r2SCAN+U+rVV10 predicts that nickel(II) selenate (Cmcm, No. 63) has a largest atomic moment of 1.71 μB, a magnetisation of 0.00 T and a lead of parallel spins over the best other order of -13 meV per magnetic atom.

r2SCAN+U+rVV10 gives Cu₇Al₂O₁₀ (P1̄, No. 2) a largest atomic moment of 0.66 μB, a magnetisation of 0.00 T and a lead of parallel spins over the best other order of -40 meV per magnetic atom.

HSE gives GaAlCr₂O₆ (R3, No. 146) a largest atomic moment of 2.48 μB, a magnetisation of 0.75 T and a lead of parallel spins over the best other order of 5 meV per magnetic atom.

r2SCAN+U gives Ni8FeO9 (I4/mmm) a largest atomic moment of 3.42 μB, a magnetisation of 0.00 T and a lead of parallel spins over the best other order of -102 meV per magnetic atom.